Simulation summary

rhombohedral CuNdO₂ (R3̄m), neutral oxygen monovacancy | DFT (r2SCAN) (remark: 4f moments left out) | vacancy-induced Δμ_tot: 0.00 μB